We ran HSE06-D3(BJ) on r2SCAN+rVV10 geometries on a bilayer of HfSSe (S-Hf-Se from the bottom) sliding from AbC AcB to AbC BaC stacking (sites lettered from the bottom, anions in capitals) (remark: not checked against measurements) and found that its change in the electrostatic potential step (top vacuum minus bottom vacuum) is -63.1 mV and its switchable 2D polarisation (half the magnitude of the change in vertical dipole per unit area) is 0.279 pC/m.